First-principles data

[DFT-PBE] Mg2CuO3 in Immm, uniaxially strained by +0.8% along [010]: lattice constant a = 3.010 Å, lattice constant b = 4.277 Å, lattice constant c = 9.004 Å, density = 4.589 g/cm³, mean distance to the nearest neighbour = 2.116 Å, shortest distance from Mg to its first shell of neighbours = 2.109 Å
[MACE-MPA-0+D3(BJ) (machine-learned potential)] YSc4In2N7 in Cm, uniaxially strained by +1.2% along [010]: volume = 12.1 Å³ per atom